formula, case, method, remark, log10(R_W(110)/R_Si3N4) for uptake at 150 °C, log10(R_W(110)/R_Si3N4) for uptake at 250 °C
bare W(110) versus amorphous Si3N4 with 4.3 NH2 and 4.3 NH per nm², "initial uptake of Hf(NO3)4 after the inhibitor acetic acid (100 Pa; a layer with a one-molecule gap in each cell wherever it stays), precursor at 10 Pa", transition-state theory on rev-vdW-DF2//r2SCAN+rVV10 (no better than guessing on published processes), "this method missed its lab check on sticking probabilities; first steps on ideal surfaces, not a film's selectivity; one patch of a glass that a learned potential made; the slab has a lower form; this approach missed its lab check on selectivity; uptake on W(110) is rough", 9.9, 9.4